Simulation summary

[optB88-vdW//rev-vdW-DF2] CH3C(C)C(C)CH2(a) → CH2C(C)C(C)CH2(a) + H(a) on the Ru(10-15) facet (remark: the same calculation in rev-vdW-DF2 missed its lab check): forward barrier E_a,fwd, referenced to the adsorbed reactant = 0.86 eV
[optB88-vdW//rev-vdW-DF2] SiH(CH3)2(a) → Si(CH3)2(a) + H(a) on the Mo(110) facet (remark: the same calculation in rev-vdW-DF2 missed its lab check): forward barrier E_a,fwd, referenced to the adsorbed reactant = 0.18 eV
[RPBE//rev-vdW-DF2] decomposition of adsorbed Rh(CH2CHCH2)(CO) to adsorbed Rh(CH2CHCH2) and adsorbed CO on the Rh(211) surface (remark: the saddle is mainly another motion than the bond's breaking): forward barrier E_a,fwd, referenced to the adsorbed reactant = 0.48 eV
[rev-vdW-DF2] (CH3)3CNH2* → CH3C(CH2)(CH3)NH2* + H* on Ir(111) already carrying 11.6 × 10¹⁴ F adatoms/cm², 1.03 nm² of surface per periodic cell (remark: this method missed its lab check on clean surfaces' barriers): forward barrier E_a,fwd, referenced to the adsorbed reactant = 0.43 eV, change in transition-state energy from the clean surface, with both energies relative to the gas = -2.04 eV